formula; space group; system; method; remark; result
ordered Hg0.375Zn0.625S0.75Te0.25; #156; +1% axial strain along [0001] at fixed cross-section; MACE-MPA-0 (machine-learned potential); -; "ΔE vs. the undeformed cell 0.747 meV per atom; uniaxial stress σ (positive in tension) 0.953 GPa"
Hf3TaP4; P3m1; -; DFT (r2SCAN); -; "mass per unit volume 10.02 g cm⁻³; mean nearest-neighbor separation 2.551 Å; a-axis lattice constant 3.645 Å; lattice parameter c 12.10 Å; mean distance between the tantalum site and the 6 closest atoms 2.551 Å"
Sr6Ca6SnSi5; #174; +0.75% equibiaxial strain in (0001); vdW-DF3-opt2; -; V/N 31 A^3/atom
Zr2Au4Zn3; #12; -; PET-MAD-S 1.6 (machine-learned potential); -; softest optical mode frequency at q = 0 (negative if unstable) 28.78 cm^-1
Ni7GeAs2; #139; -; DFT (LDA); doubtful: it includes the strain energy of another functional's geometry; ΔE_f -0.3 eV atom⁻¹
SnMoS4; #109; -; hybrid DFT (HSE06); doubtful; calculated bandgap 0.6 eV
ordered CrS1.5Se0.5; #156; +0.5% equibiaxial strain in (0001); r²SCAN+D3(BJ); -; "a-axis lattice constant 3.089 Å; lattice parameter c 12.33 Å; mass per unit volume 4.550 g cm⁻³; mean nearest-neighbor separation 2.305 Å; d_min(Cr–first shell) 2.279 Å; distance from Cr to its farthest first-shell neighbor 2.398 Å"
ordered Mg0.5Cd0.5Se0.75Te0.25; #5; -; GLLB-SC; -; electron effective mass 0.19 m₀
C12H30I4N2; #12; at 1.5 gigapascals; DFT (r2SCAN); -; relative volume variation -14.61 %
Sn2Si5C4Ge3; R3m; at 1.5 GPa; TM; -; density of states within about 0.4 eV of the Fermi energy 0.195 states/eV per atom
AgFeS2; I-4; -; AK13; -; maximum local spin moment 3.561 Bohr magnetons
Sr2Rh4NiP3; #115; +2% equibiaxial strain in (100), other strain components zero; DFT (PBEsol); -; magnetization M 0.1 μB/atom